{"formula": "gaseous AlMe3(NHMe2)", "case": "name: (dimethylamine)trimethylaluminium", "xc": "G0W0@ωB97X-D3(BJ)//ωB97X-D3(BJ)", "IE of occupied level 1, numbered from the top with degenerate levels merged [eV]": 9.2}
{"formula": "gaseous PH2I", "case": "name: iodophosphine", "xc": "G0W0@ωB97X-D3(BJ)//ωB97X-D3(BJ)", "IE of occupied level 1, numbered from the top with degenerate levels merged [eV]": 9.5, "IE of occupied level 2, numbered from the top with degenerate levels merged [eV]": 10.0, "IE of occupied level 3, numbered from the top with degenerate levels merged [eV]": 11.2, "IE of occupied level 4, numbered from the top with degenerate levels merged [eV]": 12.9, "IE of occupied level 5, numbered from the top with degenerate levels merged [eV]": 14.3, "IE of occupied level 6, numbered from the top with degenerate levels merged [eV]": 19.8}
{"formula": "gaseous GaCl2(OH)", "case": "name: dichloro(hydroxo)gallium", "xc": "G0W0@ωB97X-D3(BJ)//ωB97X-D3(BJ)", "IE of occupied level 1, numbered from the top with degenerate levels merged [eV]": 12.1}
{"formula": "gaseous In(OAc)", "case": "name: (acetato)indium", "xc": "G0W0@ωB97X-D3(BJ)//ωB97X-D3(BJ)", "IE of occupied level 1, numbered from the top with degenerate levels merged [eV]": 9.1}
{"formula": "gaseous SnF(OH)3", "case": "name: fluorotrihydroxotin", "xc": "G0W0@ωB97X-D3(BJ)//ωB97X-D3(BJ)", "IE of occupied level 1, numbered from the top with degenerate levels merged [eV]": 12.5}
{"formula": "gaseous SiH2F", "case": "name: fluorosilyl radical", "xc": "G0W0@ωB97X-D3(BJ)//ωB97X-D3(BJ)", "remark": "not checked against measurements", "IE of occupied level 1, numbered from the top with degenerate levels merged [eV]": 9.3, "IE of occupied level 2, numbered from the top with degenerate levels merged [eV]": 12.8, "IE of occupied level 3, numbered from the top with degenerate levels merged [eV]": 13.2, "IE of occupied level 4, numbered from the top with degenerate levels merged [eV]": 15.5, "IE of occupied level 5, numbered from the top with degenerate levels merged [eV]": 16.1, "IE of occupied level 6, numbered from the top with degenerate levels merged [eV]": 16.4}
{"formula": "gaseous Mg(iPr)2", "case": "name: diisopropylmagnesium", "xc": "G0W0@ωB97X-D3(BJ)//ωB97X-D3(BJ)", "IE of occupied level 1, numbered from the top with degenerate levels merged [eV]": 7.8}
{"formula": "gaseous Al(NEtMe)3", "case": "name: tris(ethylmethylamido)aluminium", "xc": "G0W0@ωB97X-D3(BJ)//ωB97X-D3(BJ)", "IE of occupied level 1, numbered from the top with degenerate levels merged [eV]": 8.1}
{"formula": "gaseous Al(NH2)", "case": "name: amidoaluminium", "xc": "G0W0@ωB97X-D3(BJ)//ωB97X-D3(BJ)", "IE of occupied level 1, numbered from the top with degenerate levels merged [eV]": 8.5}
{"formula": "gaseous Rh(O2CH)3", "case": "name: tris(formato)rhodium", "xc": "G0W0@ωB97X-D3(BJ)//ωB97X-D3(BJ)", "remark": "not checked against measurements", "IE of occupied level 1, numbered from the top with degenerate levels merged [eV]": 10.1, "IE of occupied level 2, numbered from the top with degenerate levels merged [eV]": 10.5, "IE of occupied level 3, numbered from the top with degenerate levels merged [eV]": 11.6, "IE of occupied level 4, numbered from the top with degenerate levels merged [eV]": 12.0, "IE of occupied level 5, numbered from the top with degenerate levels merged [eV]": 12.7, "IE of occupied level 6, numbered from the top with degenerate levels merged [eV]": 13.4}
{"formula": "gaseous Si(OH)2", "case": "name: dihydroxosilicon", "xc": "G0W0@ωB97X-D3(BJ)//ωB97X-D3(BJ)", "IE of occupied level 1, numbered from the top with degenerate levels merged [eV]": 9.8, "IE of occupied level 2, numbered from the top with degenerate levels merged [eV]": 12.5, "IE of occupied level 3, numbered from the top with degenerate levels merged [eV]": 13.6, "IE of occupied level 4, numbered from the top with degenerate levels merged [eV]": 13.6, "IE of occupied level 5, numbered from the top with degenerate levels merged [eV]": 14.6, "IE of occupied level 6, numbered from the top with degenerate levels merged [eV]": 18.1}
{"formula": "gaseous Ti(NH2)2", "case": "name: diamidotitanium", "xc": "G0W0@ωB97X-D3(BJ)//ωB97X-D3(BJ)", "remark": "not checked against measurements", "IE of occupied level 1, numbered from the top with degenerate levels merged [eV]": 6.4, "IE of occupied level 2, numbered from the top with degenerate levels merged [eV]": 7.4, "IE of occupied level 3, numbered from the top with degenerate levels merged [eV]": 9.1, "IE of occupied level 4, numbered from the top with degenerate levels merged [eV]": 9.4, "IE of occupied level 5, numbered from the top with degenerate levels merged [eV]": 12.0, "IE of occupied level 6, numbered from the top with degenerate levels merged [eV]": 12.8}
{"formula": "gaseous Ir(allyl)(CO)", "case": "name: (allyl)(carbonyl)iridium", "xc": "G0W0@ωB97X-D3(BJ)//ωB97X-D3(BJ)", "remark": "not checked against measurements", "IE of occupied level 1, numbered from the top with degenerate levels merged [eV]": 7.5, "IE of occupied level 2, numbered from the top with degenerate levels merged [eV]": 7.9, "IE of occupied level 3, numbered from the top with degenerate levels merged [eV]": 8.5, "IE of occupied level 4, numbered from the top with degenerate levels merged [eV]": 8.9, "IE of occupied level 5, numbered from the top with degenerate levels merged [eV]": 10.3, "IE of occupied level 6, numbered from the top with degenerate levels merged [eV]": 11.8}
{"formula": "gaseous AlH2(PH3)", "case": "name: dihydrido(phosphine)aluminium", "xc": "G0W0@ωB97X-D3(BJ)//ωB97X-D3(BJ)", "remark": "not checked against measurements", "IE of occupied level 1, numbered from the top with degenerate levels merged [eV]": 6.8, "IE of occupied level 2, numbered from the top with degenerate levels merged [eV]": 10.4, "IE of occupied level 3, numbered from the top with degenerate levels merged [eV]": 10.7, "IE of occupied level 4, numbered from the top with degenerate levels merged [eV]": 11.2, "IE of occupied level 5, numbered from the top with degenerate levels merged [eV]": 14.0, "IE of occupied level 6, numbered from the top with degenerate levels merged [eV]": 14.5}
{"formula": "gaseous YMe", "case": "name: methylyttrium", "xc": "G0W0@ωB97X-D3(BJ)//ωB97X-D3(BJ)", "remark": "not checked against measurements", "IE of occupied level 1, numbered from the top with degenerate levels merged [eV]": 6.0, "IE of occupied level 2, numbered from the top with degenerate levels merged [eV]": 9.4, "IE of occupied level 3, numbered from the top with degenerate levels merged [eV]": 13.4, "IE of occupied level 4, numbered from the top with degenerate levels merged [eV]": 21.1, "IE of occupied level 5, numbered from the top with degenerate levels merged [eV]": 33.3}
{"formula": "gaseous 2-C5F8", "case": "name: octafluoro-2-pentyne", "xc": "G0W0@ωB97X-D3(BJ)//ωB97X-D3(BJ)", "IE of occupied level 1, numbered from the top with degenerate levels merged [eV]": 12.7, "IE of occupied level 2, numbered from the top with degenerate levels merged [eV]": 14.3, "IE of occupied level 3, numbered from the top with degenerate levels merged [eV]": 15.8, "IE of occupied level 4, numbered from the top with degenerate levels merged [eV]": 16.1, "IE of occupied level 5, numbered from the top with degenerate levels merged [eV]": 16.6, "IE of occupied level 6, numbered from the top with degenerate levels merged [eV]": 17.1}